| compound | case | method | remark | core-level Ir 4f7/2 binding energy (from the Fermi level, calibrated to one measured line) [eV] | core-level Ir 4f7/2 binding-energy shift (relative to the substrate's own line) [eV] | initial-state part of the Ir 4f7/2 shift (relative to the substrate's own line) [eV] | final-state (screening) part of the Ir 4f7/2 shift (relative to the substrate's own line) [eV] |
|---|---|---|---|---|---|---|---|
| Ir(111) with a quarter monolayer of O adsorbed at fcc hollows in a (2×2) pattern | surface Ir atom (bonded to 9 Ir, and to N of the adsorbate; 1.0 Å below the adsorbate-free surface's top heavy atom; one of 2 alike) beside intact adsorbed Ti(NMe2)4, θ = 0.98 nm⁻² | r2SCAN ΔSCF on r2SCAN+rVV10 geometries | its lab check passed, but had no case like this; partly dissociated, with a bond stretched by over 18% | 60.45 | -0.36 | -0.47 | 0.11 |